DFT results

HSE gives LiNa2AgI4 (I-42m) (remark: doubtful: it includes the strain energy of another functional's geometry) a ΔE<sub>mix</sub> vs. I-42m LiAg<sub>3</sub>I<sub>4</sub> and I-42m LiNa<sub>3</sub>I<sub>4</sub> of 5.078 meV atom⁻¹.